{"formula": "Ti6Fe7", "sg": "R-3m", "xc": "MACE-MPA-0 (machine-learned potential)", "polycrystalline shear modulus in the Voigt-Reuss-Hill approximation [GPa]": 48.01, "isotropic Young's modulus in the Voigt–Reuss–Hill (VRH) scheme [GPa]": 129.1, "C11 [GPa]": 233.9, "C12 [GPa]": 116.4, "C13 [GPa]": 99.83, "C33 [GPa]": 166.2}
{"formula": "Ti2MnIr2PdAl2", "sg": "P-4m2", "xc": "MACE-MPA-0 (machine-learned potential)", "polycrystalline shear modulus in the Voigt-Reuss-Hill approximation [GPa]": 62.35, "isotropic Young's modulus in the Voigt–Reuss–Hill (VRH) scheme [GPa]": 167.2, "C11 [GPa]": 296.9, "C12 [GPa]": 96.37, "C13 [GPa]": 162.2, "C33 [GPa]": 175.2}
{"formula": "ordered Ti0.25Zr0.75S1.5Se0.5", "sg": "R-3m", "xc": "vdW-DF2", "polycrystalline shear modulus in the Voigt-Reuss-Hill approximation [GPa]": 25.16, "isotropic Young's modulus in the Voigt–Reuss–Hill (VRH) scheme [GPa]": 62.73, "C11 [GPa]": 73.14, "C12 [GPa]": 23.11, "C13 [GPa]": 22.60, "C33 [GPa]": 89.38}
{"formula": "Ti4MnCu3", "sg": "P4/mmm", "xc": "MACE-MPA-0 (machine-learned potential)", "polycrystalline shear modulus in the Voigt-Reuss-Hill approximation [GPa]": 39.82, "isotropic Young's modulus in the Voigt–Reuss–Hill (VRH) scheme [GPa]": 107.9, "C11 [GPa]": 157.3, "C12 [GPa]": 94.66, "C13 [GPa]": 114.2, "C33 [GPa]": 154.2}
{"formula": "V7AlN2", "sg": "Fm-3m", "xc": "DFT (PBEsol)", "polycrystalline shear modulus in the Voigt-Reuss-Hill approximation [GPa]": 88.19, "isotropic Young's modulus in the Voigt–Reuss–Hill (VRH) scheme [GPa]": 235.1, "C11 [GPa]": 376.9, "C12 [GPa]": 163.5, "C44 [GPa]": 77.64, "ν (Hill average)": 0.333}
{"formula": "MnWN2", "sg": "P63/mmc", "xc": "SevenNet-0 (machine-learned potential)", "polycrystalline shear modulus in the Voigt-Reuss-Hill approximation [GPa]": 93.45, "isotropic Young's modulus in the Voigt–Reuss–Hill (VRH) scheme [GPa]": 250.0, "C11 [GPa]": 401.4, "C12 [GPa]": 246.9, "C13 [GPa]": 148.5, "C33 [GPa]": 428.0}
{"formula": "monoclinic RbCN", "case": "at a pressure of 0.5 GPa", "xc": "DFT (PBEsol)", "polycrystalline shear modulus in the Voigt-Reuss-Hill approximation [GPa]": 4.51, "isotropic Young's modulus in the Voigt–Reuss–Hill (VRH) scheme [GPa]": 12.40, "ν (Hill average)": 0.374, "aggregate compressional wave velocity VP [km/s]": 3.012, "transverse sound velocity vt of the polycrystalline aggregate [km/s]": 1.350}
{"formula": "Cs2MnF4", "sg": "I4/mmm", "xc": "r2SCAN meta-GGA", "polycrystalline shear modulus in the Voigt-Reuss-Hill approximation [GPa]": 15.69, "isotropic Young's modulus in the Voigt–Reuss–Hill (VRH) scheme [GPa]": 41.36, "maximum site-projected spin moment [μ_B]": 4.380, "ν (Hill average)": 0.318, "aggregate compressional wave velocity VP [km/s]": 3.502, "transverse sound velocity vt of the polycrystalline aggregate [km/s]": 1.810}
{"formula": "C13H6F4O4Se", "sg": "P2_12_12_1", "xc": "rVV10", "polycrystalline shear modulus in the Voigt-Reuss-Hill approximation [GPa]": 5.40, "isotropic Young's modulus in the Voigt–Reuss–Hill (VRH) scheme [GPa]": 14.41, "ν (Hill average)": 0.333}
{"formula": "CaFeF5", "sg": "Immm", "xc": "SevenNet-0 (machine-learned potential)", "polycrystalline shear modulus in the Voigt-Reuss-Hill approximation [GPa]": 30.45, "isotropic Young's modulus in the Voigt–Reuss–Hill (VRH) scheme [GPa]": 79.49, "frequency of the highest optical mode at Γ in the computed cell [cm^-1]": 586.3, "ν (Hill average)": 0.305, "aggregate compressional wave velocity VP [km/s]": 6.074, "transverse sound velocity vt of the polycrystalline aggregate [km/s]": 3.217}
{"formula": "BaNb2O6", "sg": "Pbcn", "xc": "MACE-MPA-0 (machine-learned potential)", "polycrystalline shear modulus in the Voigt-Reuss-Hill approximation [GPa]": 36.47, "isotropic Young's modulus in the Voigt–Reuss–Hill (VRH) scheme [GPa]": 93.45, "ν (Hill average)": 0.281, "aggregate compressional wave velocity VP [km/s]": 4.888, "transverse sound velocity vt of the polycrystalline aggregate [km/s]": 2.697, "Debye characteristic temperature from elastic data [K]": 359.5}
{"formula": "Mg2SnS2Te", "sg": "P3m1", "xc": "PET-MAD-S 1.6 (machine-learned potential)", "polycrystalline shear modulus in the Voigt-Reuss-Hill approximation [GPa]": 26.60, "isotropic Young's modulus in the Voigt–Reuss–Hill (VRH) scheme [GPa]": 68.59, "C11 [GPa]": 90.16, "C12 [GPa]": 38.76, "C13 [GPa]": 33.35, "C33 [GPa]": 96.64}